| Compound | Symmetry | Functional | ΔE_mix vs. P312 CsPbInCl6 and P312 CsPbInBr6 [meV per atom] |
|---|---|---|---|
| CsPbInBrCl5 | P1, triclinic | DFT (PBEsol) | -0.467 |